We ran OFR2 on HfSb₃ (space group Cmcm, No. 63) and found that its calculated band gap is 0.00 eV.
We ran HSE06 on the Ag₃ZnIn₃(0001) surface (space group P6₃/mmc, No. 194) (slab thickness = 8.9 Å) and found that its calculated band gap is 0.00 eV.
We ran BEEF-vdW on Sc₃Zn₂Ga (space group P3̄m1, No. 164) and found that its calculated band gap is 0.00 eV.
When the HfTiMoPd(110) surface (space group P4mm, No. 99) (slab thickness = 9.1 Å) is calculated with LDA (VWN), the calculated band gap is 0.00 eV.
When Pd₂Ni₃GeSi₃ (space group Amm2, No. 38) is calculated with HSE06, the calculated band gap is 0.00 eV.
We ran mBEEF on a (010) thin film of Al₂BAs₃ (thickness ≈ 11 Å, indices referred to the ordered cell) and found that its calculated band gap is 1.01 eV.
We ran HSEsol on the (100) surface of BaAu2InSn (space group I-4m2) (6.9 Å film) and found that its calculated band gap is 0.00 eV.
We ran HSE06 on Mg₂PdAu₃Zn₁₀ (space group Cm, No. 8) and found that its calculated band gap is 0.00 eV.
In experiments on bulk Ti2Rh (phase not stated), the band gap is 0 eV (a metal, no gap). When the Ti₂Rh(001) surface (space group Cmcm, No. 63) (slab thickness = 4.3 Å) is calculated with r2SCAN, the calculated band gap is 0.00 eV.
When the Pd₃Au₂AgSn₆(100) surface (space group C2/m, No. 12) (slab thickness = 6.6 Å) is calculated with HISS, the calculated band gap is 0.00 eV.
As measured, bulk YCuO2 (phase not stated) has an optical gap of 3.5 eV. When the (10-10) surface of delafossite YCuO2 (space group R-3m) (6.1 Å film) is calculated with LDA, the calculated band gap is 0.00 eV.
We ran HSE06 on the (101) surface of Ir3Si (space group I4/mcm) (6.6 Å film) and found that its calculated band gap is 0.00 eV.